monoclinic Zr₃TiF₁₅ (C2/c, monoclinic) by r2SCAN+U → calculated E_gap 1.90 eV